YScInN₃ [No. 44] by PBEsol → ΔE relative to the C2/m ordered structure (71% unlike pairs) -13.89 meV per atom